Simulation summary

Fe2Ru3CoAl6 intermetallic (space group #38) by PET-OMat-S (machine-learned potential) → heat of formation -0.5 eV atom⁻¹